First-principles data

According to DFT-LDA, cubic Ga3Li in Pm-3m ((111) biaxial strain, ε = -2.4%) has a mean atomic volume of 15.1 Å³ per atom.